First-principles data

1. 1.4×10²¹ cm⁻³ Sn-doped InAlP<sub>2</sub> (P-4m2 host, In-site dopant fraction 12.5%), ordered alloy supercell, periodic charge-neutral doping, pristine r2SCAN lattice constants, SOC not included: DFT-r2SCAN (remark: not checked against measurements) E<sub>V</sub>(doped) − E<sub>V</sub>(undoped) with the host cores aligned -0.063 eV, Bloch character retained by the valence band edge 98 %, fraction of the valence band edge state on tin 1.1 %, energy of the minority-spin valence band edge relative to the majority-spin edge 0.003 eV, CBM energy of the doped crystal relative to the pristine CBM, after alignment at the host cores -0.117 eV, fraction of spectral weight preserved at the conduction band edge 99 %
2. bare C54-phase TiSi<sub>2</sub>(001), surface Ti atom (bonded to 8 Si, and to Cl of the adsorbate; 0.1 Å above the adsorbate-free surface's top heavy atom) beside reacted SiH3Cl (split into SiH3 (on Si and Ti) and Cl (on Ti)), adsorbate coverage of 0.64 per nm²: RPBE ΔSCF on r2SCAN+rVV10 geometries (remark: its lab check passed, but had no case like this; the thin slab distorts; the surface is metastable, as it has a lower form; its calibration, in a metal, may not carry over; other products may be lower) binding energy of the Ti 2p3/2 photoemission line (zero at the Fermi level, calibrated using one measured line) 454.17 eV
3. wurtzite aluminum nitride [P6<sub>3</sub>mc, no. 186], point defect Be<sub>Al</sub>, charge 0, spin 1/2, about C3v symmetry, nucleus: Al with 4 N at 1.89 to 1.90 Å, 2.83 Å from the atom with the most spin: DFT-HSE06 ²⁷Al C<sub>Q</sub> 1.52 MHz, asymmetry of the EFG tensor 0.00, Voronoi spin population of the atom -0.003 electrons, integrated s spin density inside the atomic PAW sphere 0.001 electrons, integrated p spin density inside the atomic PAW sphere -0.002 electrons, d-orbital spin population in the atom's PAW sphere -0.001 electrons
4. Si(100)-(2×1):H,OH (one of each per dimer, OH at the same end of every dimer in a row), band of the bend of OH bonded to Si (one mode per cell) at the reacting site after the step O-H* + MoO2Cl2 → O-MoO2Cl* + HCl, cell area 1.2 nm²: r2SCAN+rVV10 (remark: not checked against measurements; the product may have lower forms) IR intensity per cell from the dynamic dipole normal to the surface 24 km/mol
5. reaction Ir(EtCp)(chd)* → Ir(cyclo[C(CHCH3)CHCHCHCH])(chd)* + H* on Ir(111) precovered with 3.7 NH per nm², 1.61 nm² cell, chd: 1,3-cyclohexadiene: optB88-vdW//rev-vdW-DF2 (remark: the same calculation in rev-vdW-DF2 missed its lab check on clean surfaces' barriers; the layer has a lower arrangement that the search missed; the search may have missed a lower arrangement of the layer) energy barrier for the surface reaction from the adsorbed initial state 1.34 eV
6. α-quartz SiO2 [P3221], Al on Si's site next to S on O's site, charge 0, spin 1/2, about C1 symmetry, nucleus: Si with 3 O at 1.59 to 1.60 Å and 1 S at 2.12 Å, 2.12 Å from the atom with the most spin: DD-PBE0 on HSE06 geometries (remark: the isotropic part lacks core polarization) ²⁹Si isotropic hf coupling (A<sub>xx</sub> + A<sub>yy</sub> + A<sub>zz</sub>)/3 26.6 MHz, ²⁹Si anisotropic hyperfine parameter b (with A∥ = a + 2b) 0.59 MHz
7. S-doped SiGe (F-43m, 6.25% of Si sites substituted, 1.5×10²¹ cm⁻³), ordered alloy phase, neutral dopant superlattice, r2SCAN cell parameters of the undoped host, -43m symmetry at the dopant, SOC excluded: DFT-r2SCAN (remark: not checked against measurements; another form is close in energy, and other methods may prefer it; its carriers are neither clearly free nor bound) E<sub>V</sub>(doped) − E<sub>V</sub>(undoped) with the host cores aligned -0.200 eV, Bloch character retained by the valence band edge 90 %, fraction of the valence band edge state on sulfur 3.5 %
8. indium atom replacing silicon in a free-standing WSi<sub>2</sub>N<sub>4</sub> monolayer: r2SCAN+rVV10 (remark: a shallow level, mostly set by the cell's size; depends on the cell's size; such values missed their lab check) (0/1−) CTL above the VBM 0.41 eV, (0/1−) CTL below the CBM 1.83 eV, CTL (0/-1) w.r.t. vacuum -4.81 eV